Simulation summary

At the r²SCAN level, La2Ru2Ge (C2/c) shows a Bader volume averaged over La sites of 22.0 Å3, a Bader volume averaged over Ru sites of 22.1 Å3 and a Bader volume averaged over Ge sites of 21.1 Å3.

According to r²SCAN, La5Ir2Zn5 (C2/m) has a Bader volume averaged over La sites of 24.8 Å3, a Bader volume averaged over Ir sites of 27.5 Å3 and a Bader volume averaged over Zn sites of 24.0 Å3.